Calculations on Cd1 Cl4 Mn1 (Fdd2) with a study of an altermagnet's splitting in HSE06 (with r²SCAN+U+rVV10's k-mesh correction) yield an average altermagnetic spin splitting (HSE06) of 0.052 eV.
Calculations on Li3NiO3 (P42/mnm) with a study of an altermagnet's splitting in HSE06 (with r²SCAN's k-mesh correction) (remark: from a coarse k-mesh) yield an average altermagnetic spin splitting (HSE06) of 0.012 eV.
Calculations on H1 Mn2 O4 (P2_1) with a test of r²SCAN+U's magnetic order (no splitting calculated) yield an average altermagnetic spin splitting (HSE06) of 0.000 eV.
Calculations on Ba1 Co1 O2 (P3_121) with a test of r²SCAN+U's magnetic order (no splitting calculated) yield an average altermagnetic spin splitting (HSE06) of 0.000 eV.
With a test of r²SCAN+U+rVV10's magnetic order (no splitting calculated), we obtain for CrCl2 (Pnnm) an average altermagnetic spin splitting (HSE06) of 0.000 eV.
With a study of an altermagnet's splitting in HSE06 (with r²SCAN's k-mesh correction), we obtain for Cr2 F12 Ga1 K4 (I4_1md) (remark: from a coarse k-mesh) an average altermagnetic spin splitting (HSE06) of 0.110 eV.
Calculations on Sr2MnInO5 (Ima2) with a study of an altermagnet's splitting in HSE06 (with r²SCAN+U's k-mesh correction) yield an average altermagnetic spin splitting (HSE06) of 0.016 eV.
With a test of r²SCAN's magnetic order (no splitting calculated), we obtain for Mn2 Sb1 Te1 Tl1 (Cmcm) an average altermagnetic spin splitting (HSE06) of 0.000 eV.
With a test of r²SCAN+U's magnetic order (no splitting calculated), we obtain for F15 Fe3 Mn2 (C2/c) an average altermagnetic spin splitting (HSE06) of 0.000 eV.
With a test of r²SCAN+U's magnetic order (no splitting calculated), we obtain for Ba2 Gd1 Mo1 O6 (C2/m) an average altermagnetic spin splitting (HSE06) of 0.000 eV.
Calculations on CoMnO(PO4) (C2/c) with a study of an altermagnet's splitting in HSE06 (with r²SCAN's k-mesh correction) (remark: from a coarse k-mesh) yield an average altermagnetic spin splitting (HSE06) of 0.062 eV.
Calculations on Ca2Cu(AsO4)2·2H2O (P2_1/c) with a test of r²SCAN's magnetic order (no splitting calculated) yield an average altermagnetic spin splitting (HSE06) of 0.000 eV.
Calculations on Ca2PtRhO6 (C2/m) with a test of r²SCAN's magnetic order (no splitting calculated) yield an average altermagnetic spin splitting (HSE06) of 0.000 eV.
With a test of r²SCAN+U's magnetic order (no splitting calculated), we obtain for Ca2 Cr1 Nb1 O6 (P2_1/c) an average altermagnetic spin splitting (HSE06) of 0.000 eV.
With a test of r²SCAN+U's magnetic order (no splitting calculated), we obtain for MnO (P42/mnm) an average altermagnetic spin splitting (HSE06) of 0.000 eV.
With a study of an altermagnet's splitting in HSE06 (with r²SCAN+U's k-mesh correction), we obtain for Fe1 O3 Ti1 (Cc) (remark: from a coarse k-mesh) an average altermagnetic spin splitting (HSE06) of 0.024 eV.
Calculations on Br1 Cl1 Mn1 (Pnma) with a study of an altermagnet's splitting in HSE06 (with r²SCAN+U's k-mesh correction) (remark: from a coarse k-mesh) yield an average altermagnetic spin splitting (HSE06) of 0.010 eV.
With a study of an altermagnet's splitting in HSE06 (with r²SCAN+U's k-mesh correction), we obtain for F5 Ni1 Tl1 (C2/c) an average altermagnetic spin splitting (HSE06) of 0.011 eV.
Calculations on Cr2 Mo1 O6 (P4_2/mnm) with a test of r²SCAN+U's magnetic order (no splitting calculated) yield an average altermagnetic spin splitting (HSE06) of 0.000 eV.
Calculations on Bi2 Fe1 Ni1 O6 (Pc) with a study of an altermagnet's splitting in HSE06 (with r²SCAN+U's k-mesh correction) (remark: from a coarse k-mesh) yield an average altermagnetic spin splitting (HSE06) of 0.030 eV.
Calculations on Mn1 O5 P1 Ti1 (C2/c) with a study of an altermagnet's splitting in HSE06 (with r²SCAN's k-mesh correction) yield an average altermagnetic spin splitting (HSE06) of 0.022 eV.
With a study of an altermagnet's splitting in HSE06 (with r²SCAN+U's k-mesh correction), we obtain for Cl3 K1 Mn1 (Pnma) an average altermagnetic spin splitting (HSE06) of 0.006 eV.
With a study of an altermagnet's splitting in HSE06 (with r²SCAN+rVV10's k-mesh correction), we obtain for Tl2CuCoFeS4 (P4222) (remark: from a coarse k-mesh) an average altermagnetic spin splitting (HSE06) of 0.067 eV.
Calculations on F7 V2 (Pna2_1) with a study of an altermagnet's splitting in HSE06 (with r²SCAN+U+rVV10's k-mesh correction) (remark: from a coarse k-mesh) yield an average altermagnetic spin splitting (HSE06) of 0.016 eV.